First-principles data

With GFN1-xTB (tight binding), we obtain for a two-dimensional crystal of ordered PtSe<sub>0.25</sub>S<sub>1.75</sub> (+2% biaxial strain in its plane) an effective mass of electrons of 0.70 m₀.